Computed values

ZrCu4In (space group F-43m) by r2SCAN+rVV10, for the best-conducting or the mean polarisation (remark: above a zero of ε1 at 0.62 eV that is too damped to count) → ħω_p of the lowest plasmon (most conductive polarisation or polarisation average) 13.89 eV
InGe2Te3 (space group Immm) by r2SCAN, for the best-conducting or the mean polarisation (remark: above a zero of ε1 at 0.55 eV that is too damped to count) → ħω_p of the lowest plasmon (most conductive polarisation or polarisation average) 15.43 eV